Computed values

Calculations on a H–Hf defect pair (H_i–Hf_Al) in 2H-aluminum nitride (charge +1, spin 1/2, about Cs symmetry, nucleus: Hf with 5 N at 2.03 to 2.92 Å and 1 H at 2.08 Å, part of the defect, 2.08 Å from the atom with the most spin) with DD-PBE0 on HSE06 geometries (remark: this charge is never the stable one) yield a net spin on the atom (in its Voronoi cell) of 0.017 electrons.
Calculations on a W–Sn defect pair (W_Hf–Sn_Hf) in monoclinic hafnium oxide (charge -1, spin 1/2, about C1 symmetry, nucleus: W with 7 O at 2.03 to 2.18 Å, part of the defect and with the most spin) with DD-PBE0 on HSE06 geometries (remark: this charge is never the stable one; may be spin-contaminated) yield a net spin on the atom (in its Voronoi cell) of 1.441 electrons.
With HSE06, we obtain for S on P's site next to a vacancy of Ga in zinc-blende GaP (F-43m) (charge 0, spin 1, about C3v symmetry, nucleus: Ga with 4 P at 2.36 to 2.37 Å, 4.63 Å from the atom with the most spin, mean of 3 alike) a net spin on the atom (in its Voronoi cell) of -0.001 electrons, a net s spin on the atom (in its PAW sphere) of -0.001 electrons, a net p spin on the atom (in its PAW sphere) of -0.002 electrons and a net d spin on the atom (in its PAW sphere) of 0.001 electrons.
With PBEsol on HSE06 geometries, we obtain for a Zr–Al defect pair (Zr_La–Al_La) in hexagonal lanthanum oxide (No. 164) (charge 0, spin 1/2, about Cs symmetry, nucleus: La with 7 O at 2.39 to 2.74 Å, 3.54 Å from the atom with the most spin, mean of 2 alike) (remark: this charge is never the stable one) a net spin on the atom (in its Voronoi cell) of 0.052 electrons.
Calculations on a Sc dopant on a Si site (Sc_Si) in β-silicon nitride (No. 176) (charge 0, spin 1/2, about Cs symmetry, nucleus: Si with 4 N at 1.66 to 1.77 Å, 3.61 Å from the atom with the most spin, mean of 2 alike) with PBEsol on HSE06 geometries yield a net spin on the atom (in its Voronoi cell) of 0.001 electrons.
Calculations on a Ca dopant on a Sn site (Ca_Sn) in cassiterite (tin dioxide) (charge +1, spin 3/2, about Cs symmetry, nucleus: Sn with 6 O at 1.97 to 2.14 Å, 2.14 Å from the atom with the most spin) with PBEsol on HSE06 geometries (remark: the ground state is unsure; not a gapped ground state in this method) yield a net spin on the atom (in its Voronoi cell) of -0.007 electrons.
Calculations on a La–F defect pair (La_Hf–F_O) in hafnon (hafnium silicate) (charge -1, spin 1/2, about Cs symmetry, nucleus: Si with 4 O at 1.64 to 1.68 Å, 2.87 Å from the atom with the most spin) with r2SCAN on HSE06 geometries (remark: this charge is never the stable one) yield a net spin on the atom (in its Voronoi cell) of 0.120 electrons.
With HSE06, we obtain for an Y–F defect pair (Y_Hf–F_O) in ordered Hf0.5Zr0.5O2 (No. 7) (polar orthorhombic phase, Hf and Zr in alternate (001) planes, charge -1, spin 1/2, on the O site with 1 Hf and 2 Zr at a mean 2.11 Å, about C1 symmetry, nucleus: Zr with 7 O at 2.07 to 2.21 Å, 3.31 Å from the atom with the most spin) (remark: this charge is never the stable one) a net spin on the atom (in its Voronoi cell) of 0.098 electrons, a net s spin on the atom (in its PAW sphere) of 0.007 electrons and a net d spin on the atom (in its PAW sphere) of 0.069 electrons.
With PBEsol on HSE06 geometries, we obtain for a Pt dopant on a Zr site (Pt_Zr) in monoclinic zirconia (charge -3, spin 1/2, about C1 symmetry, nucleus: Pt with 4 O at 2.02 to 2.33 Å and 1 Zr at 2.79 Å, part of the defect and with the most spin) (remark: this charge is never the stable one) a net spin on the atom (in its Voronoi cell) of 0.551 electrons.
Calculations on a Cr–In defect pair (Cr_i–In_Si) in diamond cubic silicon (No. 227) (charge +1, spin 2, about Cs symmetry, nucleus: Si with 4 Si at 2.32 to 2.36 Å, 4.84 Å from the atom with the most spin, mean of 2 alike) with r2SCAN on HSE06 geometries yield a net spin on the atom (in its Voronoi cell) of 0.008 electrons.
Calculations on a N–Ga defect pair (N_Ge–Ga_Ge) in diamond-cubic germanium (No. 227) (at the measured lattice, charge -1, spin 1/2, about C3v symmetry, nucleus: Ga with 1 N at 2.14 Å and 3 Ge at 2.48 Å, part of the defect, 3.4 Å from the atom with the most spin) with HSE06 (remark: the cell is far too small for this state; sensitive to the k-mesh) yield a net spin on the atom (in its Voronoi cell) of 0.027 electrons, a net s spin on the atom (in its PAW sphere) of -0.001 electrons and a net p spin on the atom (in its PAW sphere) of 0.016 electrons.
With HSE06, we obtain for a Cl–B defect pair (Cl_C–B_Si) in 4H-silicon carbide (4H polytype, charge -1, spin 1/2, on the hexagonal site of C and the quasi-cubic site of Si, about C1 symmetry, nucleus: Si with 3 C at 1.83 to 1.84 Å and 1 Cl at 2.44 Å, with the most spin) a net spin on the atom (in its Voronoi cell) of 0.306 electrons, a net s spin on the atom (in its PAW sphere) of 0.014 electrons, a net p spin on the atom (in its PAW sphere) of 0.120 electrons and a net d spin on the atom (in its PAW sphere) of 0.018 electrons.
With r2SCAN on HSE06 geometries, we obtain for a F–Ca defect pair (F_O–Ca_Y) in cubic yttrium oxide (charge -1, spin 1/2, on the Y site with 6 O at a mean 2.28 Å, about C1 symmetry, nucleus: Y with 6 O at 2.27 to 2.34 Å, 3.83 Å from the atom with the most spin) a net spin on the atom (in its Voronoi cell) of 0.116 electrons.
Calculations on Pt on C's site in C (Fd-3m) (charge -2, spin 1, about C3v symmetry, nucleus: Pt with 7 C at 1.89 to 2.52 Å, part of the defect and with the most spin) with HSE06 (remark: the ground state is unsure) yield a net spin on the atom (in its Voronoi cell) of 0.635 electrons, a net s spin on the atom (in its PAW sphere) of -0.001 electrons, a net p spin on the atom (in its PAW sphere) of 0.086 electrons and a net d spin on the atom (in its PAW sphere) of 0.415 electrons.
With PBEsol on HSE06 geometries, we obtain for a vacancy–Al defect pair (V_O–Al_Si) in zircon (ZrSiO4) (charge +2, spin 1/2, about C1 symmetry, nucleus: Si with 4 O at 1.61 to 1.68 Å, 3.31 Å from the atom with the most spin) a net spin on the atom (in its Voronoi cell) of 0.000 electrons.
With DD-PBE0 on HSE06 geometries, we obtain for Ta on Si's site in zinc-blende SiGe (F-43m) (an ordered alloy, charge -1, spin 1, about Td symmetry, nucleus: Ge with 3 Si at 2.39 Å and 1 Ta at 2.52 Å, 2.52 Å from the atom with the most spin, mean of 4 alike) a net spin on the atom (in its Voronoi cell) of 0.051 electrons.
With HSE06, we obtain for Hf on Al's site in theta-Al2O3 (C2/m) (charge 0, spin 1/2, on the Al site with 6 O at a mean 1.93 Å, about Cs symmetry, nucleus: Hf with 6 O at 2.04 to 2.25 Å, part of the defect and with the most spin) a net spin on the atom (in its Voronoi cell) of 0.432 electrons, a net s spin on the atom (in its PAW sphere) of 0.009 electrons, a net p spin on the atom (in its PAW sphere) of 0.006 electrons and a net d spin on the atom (in its PAW sphere) of 0.342 electrons.
With PBEsol on HSE06 geometries, we obtain for a vacancy–C defect pair (V_As–C_As) in ZB gallium arsenide (charge -1, spin 1/2, about C1 symmetry, nucleus: Ga with 4 As at 2.45 to 2.48 Å, 4.09 Å from the atom with the most spin) (remark: this charge is never the stable one) a net spin on the atom (in its Voronoi cell) of 0.029 electrons.
Calculations on a Rh dopant on a Ga site (Rh_Ga) in alpha-gallium nitride (charge -1, spin 3/2, about C3v symmetry, nucleus: Rh with 4 N at 2.13 Å, part of the defect and with the most spin) with r2SCAN on HSE06 geometries yield a net spin on the atom (in its Voronoi cell) of 2.018 electrons.
Calculations on a Hg dopant on a Mg site (Hg_Mg) in magnesium oxide (MgO) (No. 225) (charge +2, spin 1, about Oh symmetry, nucleus: Hg with 6 O at 2.15 to 2.16 Å, part of the defect and with the most spin) with r2SCAN on HSE06 geometries yield a net spin on the atom (in its Voronoi cell) of 0.394 electrons.
With PBEsol on HSE06 geometries, we obtain for a Hg dopant on a Ti site (Hg_Ti) in tetragonal strontium titanate (No. 140) (charge -1, spin 1/2, about C1 symmetry, nucleus: Hg with 6 O at 2.09 to 2.26 Å, part of the defect and with the most spin) (remark: this charge is never the stable one; some of the distortion may be the host's own) a net spin on the atom (in its Voronoi cell) of 0.243 electrons.